Calculated properties

We ran PBEsol ΔSCF on r2SCAN+rVV10 geometries on a C atom (bonded to 3 H and Si) of intact adsorbed SiMeCl3 on adsorbate-free Ru (0001) facet (adsorbed at a surface density of 0.99 × 10¹⁴ per cm²) (remark: not checked against measurements; at best metastable, as a reacted form is lower) and found that its core-level C 1s binding-energy shift (relative to C bonded to 3 H and Si in gaseous SiMeCl3, after adding the adsorbate-free surface's work function) is -1.11 eV.
When a C atom (in C4H12NSi; bonded to N and 3 C) of the adsorbed product of the step O-H* + SiH2(NHtBu)2 → O-SiH2(NHtBu)* + tBuNH2 on amorphous SiO₂ surface at a coverage of 4.1 OH per nm² (adsorbed at a surface density of 0.69 × 10¹⁴ per cm²) is calculated with HSE06 ΔSCF on r2SCAN+rVV10 geometries (remark: not checked against measurements; one small patch, and a learned potential made the glass; the surface is metastable, as it has a lower form; the product may have lower forms), the core-level C 1s binding-energy shift (relative to C bonded to N and 3 C in gaseous SiH2(NHtBu)2) is 0.18 eV.
We ran HSE06 ΔSCF on r2SCAN+rVV10 geometries on a C atom (in C6H18HfN3; bonded to 3 H and N; C-N 1.45 Å; one of 5 alike) of the adsorbed product of the step O-H* + Hf(NMe2)4 → O-Hf(NMe2)3* + HNMe2 on amorphous InGaZnO₄ surface at a coverage of 6.9 OH per nm² (adsorbed at a surface density of 0.86 × 10¹⁴ per cm²) (remark: not checked against measurements; one small patch, and a learned potential made the glass; the surface is metastable, as it has a lower form; the product may have lower forms) and found that its core-level C 1s binding-energy shift relative to C bonded to 3 H and N in gaseous Hf(NMe2)4, a mean over 8 such atoms is -0.88 eV.
When a C atom (bonded to 3 H and N; one of 4 alike) of intact adsorbed Hf(NEtMe)4 on adsorbate-free Mo (110) facet (adsorbed at a surface density of 0.65 × 10¹⁴ per cm²) is calculated with RPBE ΔSCF on r2SCAN+rVV10 geometries (remark: not checked against measurements), the core-level C 1s binding-energy shift (relative to C bonded to 3 H and N in gaseous Hf(NEtMe)4, a mean over 4 such atoms, after adding the adsorbate-free surface's work function) is -0.73 eV.
When a C atom (bonded to 3 H and Pt, and to W of the surface) of intact adsorbed Pt(MeCp)Me3 on adsorbate-free W (110) facet (adsorbed at a surface density of 0.88 × 10¹⁴ per cm²) is calculated with r2SCAN ΔSCF on r2SCAN+rVV10 geometries (remark: not checked against measurements; partly dissociated, with a bond stretched by over 18%; at best metastable, as a reacted form is lower), the C 1s BE shift (adsorbate-free surface WF added, ref. C bonded to 3 H and Pt in MeCpPtMe3 gas) is -0.82 eV, the initial-state part of the C 1s shift (relative to C bonded to 3 H and Pt in gaseous Pt(MeCp)Me3, after adding the adsorbate-free surface's work function) is 1.65 eV and the final-state (screening) part of the C 1s shift (relative to C bonded to 3 H and Pt in gaseous Pt(MeCp)Me3, after adding the adsorbate-free surface's work function) is -2.47 eV.
We ran HSE06 ΔSCF on r2SCAN+rVV10 geometries on a C atom (in C4F3; bonded to 2 C, and to N of the surface) of reacted hexafluorobutadiene (split into 3 × F (on Al) and C4F3 (on Al and N)) on clean (101̄0) surface of AlN (adsorbed at a surface density of 1.08 × 10¹⁴ per cm²) (remark: not checked against measurements; other products may be lower; less sure, as electrons probably drifted into a level that the hole pulls down) and found that its C 1s ΔBE relative to C bonded to 2 C and F in the isolated gas-phase C₄F₆ molecule is -2.70 eV.
We ran r2SCAN ΔSCF on r2SCAN+rVV10 geometries on a C atom (in C5HF6O2, which has no bond to the surface; bonded to O and 2 C; one of 2 alike) of reacted hexafluoroacetylacetone (enol) (split into C5HF6O2 (with no bond to the surface) and H (on N)) on (0001)-oriented β-Si₃N₄ with surface concentrations of 6.0 × 10¹⁴ NH₂/cm² and 6.0 × 10¹⁴ NH/cm² (adsorbed at a surface density of 0.67 × 10¹⁴ per cm²) (remark: not checked against measurements; other products may be lower; less sure, as electrons probably drifted into a level that the hole pulls down) and found that its core-level C 1s binding-energy shift (relative to C bonded to O and 2 C in gaseous Hhfac, a mean over 2 such atoms) is -3.39 eV and its final-state (screening) part of the C 1s shift (relative to C bonded to O and 2 C in gaseous Hhfac, a mean over 2 such atoms) is -0.99 eV.
When the Ca-C pair (Ca_Al–C_Al) in alpha-aluminum(III) oxide (R3̄c) (charge -2, atom: C with 2 O at 1.32 to 1.40 Å, 1 Al at 2.25 Å and 1 Ca at 2.79 Å, part of the defect) is calculated with PBEsol ΔSCF on r2SCAN geometries (remark: such values missed their lab check; less sure, as charge may have moved towards the hole), the C 1s core-level binding energy shift relative to substitutional C on the Al site in charge state +1 is -4.67 eV.
When a C atom (in C4F6; bonded to F and 2 C, and to Ge of the surface) of reacted hexafluorobutadiene (inserted into a surface Ge-Si bond) on dimerized (100) face of Si₀.₅Ge₀.₅, each dimer carrying OH on its silicon atom and H on its germanium atom, with the OH groups zigzagging from side to side along the row (adsorbed at a surface density of 0.82 × 10¹⁴ per cm²) is calculated with r2SCAN ΔSCF on r2SCAN+rVV10 geometries (remark: not checked against measurements; one random arrangement of the alloy; other products may be lower), the C 1s ΔBE relative to C bonded to 2 C and F in the isolated gas-phase C₄F₆ molecule is -2.55 eV, the initial-state part of the C 1s shift (relative to C bonded to 2 C and F in gaseous C4F6) is -0.05 eV and the final-state (screening) part of the C 1s shift (relative to C bonded to 2 C and F in gaseous C4F6) is -2.50 eV.
When a C atom (in C4F4; bonded to F and 2 C) of reacted hexafluorobutadiene (split into C4F4 (on Hf and O) and 2 × F (on Hf)) on HfO₂(001) (monoclinic, clean surface) (adsorbed at a surface density of 0.95 × 10¹⁴ per cm²) is calculated with r2SCAN ΔSCF on r2SCAN+rVV10 geometries (remark: not checked against measurements; the surface is metastable, as it has a lower form; other products may be lower; less sure, as electrons probably drifted into a level that the hole pulls down), the C 1s ΔBE relative to C bonded to 2 C and F in the isolated gas-phase C₄F₆ molecule is -1.03 eV and the final-state (screening) part of the C 1s shift (relative to C bonded to 2 C and F in gaseous C4F6) is -1.70 eV.
We ran PBEsol ΔSCF on r2SCAN+rVV10 geometries on a C atom (bonded to O and 2 C) of intact adsorbed hexafluoroacetylacetone (enol) on clean (101) face of TiO₂ in the anatase structure (adsorbed at a surface density of 0.86 × 10¹⁴ per cm²) (remark: not checked against measurements; at best metastable, as a reacted form is lower) and found that its C 1s ΔBE (ref. C in gas-phase hfacH, bonded to O and 2 C, bonds to non-H atoms 1.23, 1.43 and 1.54 Å) is -2.46 eV.
We ran HSE06 ΔSCF on r2SCAN geometries on the C-S pair (Cᵢ–S_C) in carbon (C) (Fd3̄m) (charge +2, atom: C with 3 C at 1.31 to 1.50 Å and 1 S at 1.73 Å, part of the defect) (remark: such values missed their lab check; one k-point can split like atoms by about 0.3 eV) and found that its C 1s core-level shift relative to the perfect crystal is 0.29 eV.